Formula, Symmetry, Case, Functional, Density of states within about 0.4 eV of the Fermi level [states/eV per atom]
SrLaRu2Ge2, P4mm, "Ba substituting for La, 1 in 4", r2SCAN, 0.552